{"compound": "SnRu₈Hf₄Ge₃", "space_group": "No. 221", "method": "PET-OMat-S (machine-learned potential)", "polycrystalline shear modulus in the Voigt-Reuss-Hill approximation [GPa]": 102.0, "VRH-averaged elastic modulus E [GPa]": 262.4, "C11 [GPa]": 359.5, "C12 [GPa]": 127.4, "C44 [GPa]": 93.59, "Poisson's ratio (Voigt–Reuss–Hill average)": 0.286}